cubic cadmium(II) telluride (CdTe) [F-43m], Cu_i at the Te-core interstitial-type Frank partial, b = 1/3⟨111⟩, ξ = ⟨110⟩, SF plane (111), best core geometry from the search, supercell length 18.5 Å per defect along the line | r2SCAN meta-GGA | distance between copper and its closest atom in the bulk, charge +1 2.64 Å | Löwdin atomic charge on Cu in the bulk (q = +1) 0.50 e
cubic aluminium arsenide (AlAs) [F-43m], Cu_i at the As core of the full 60° dislocation, Burgers vector 1/2⟨110⟩, line along ⟨110⟩, glide plane (111), core structure: glide set, with a 5/7 ring and a single period, one defect per 16.1 Å of line | r2SCAN meta-GGA | Cu nearest-neighbour distance at the dislocation core (q = +1) 2.27 Å | Löwdin charge on Cu at the dislocation core in charge state +1 0.72 e | lowest-energy site to core center distance (q = +1) 0.7 Å | excess Voronoi volume, in the undecorated dislocation core, of the lowest-energy site for defect charge +1 0.5 %
cubic zinc monoselenide (ZnSe) [F-43m], Cu_Zn at the Se core of the 30° Shockley partial dislocation, b = (1/6)⟨112⟩, line along ⟨110⟩, gliding on (111), most stable core structure found, 16.0 Å of dislocation line per defect | r2SCAN meta-GGA | Cu nearest-neighbour distance at the dislocation core (q = +1) 2.35 Å | Löwdin charge on Cu at the dislocation core in charge state +1 0.69 e | lowest-energy site to core center distance (q = +1) 0.5 Å | excess Voronoi volume, in the undecorated dislocation core, of the lowest-energy site for defect charge +1 -2.2 %